Computed values

[r2SCAN] P-Cu₂WS₄: average volume per atom = 22.8 A^3/atom
[r2SCAN+rVV10] Sr₉Bi₂Te₆ [P3̄m1]: average volume per atom = 38.5 A^3/atom
[r2SCAN] Ga2Ta3W3N9 [P31m]: average volume per atom = 13.3 A^3/atom
[r2SCAN] AgZnMn4Se8 [F-43m]: average volume per atom = 21.9 A^3/atom